Calculated properties

Sc2RuIn3 (P6_3/mmc, no. 194) | r2SCAN | volume-normalised absorption cross-section of a small spherical particle in water over 400–700 nm 16 μm²/μm³ | volume-normalised absorption cross-section of a small spherical particle in water over 700–1350 nm 4.3 μm²/μm³
Ba3PtAu2 (Cmmm, no. 65) | r2SCAN | volume-normalised absorption cross-section of a small spherical particle in water over 400–700 nm 18 μm²/μm³ | volume-normalised absorption cross-section of a small spherical particle in water over 700–1350 nm 17 μm²/μm³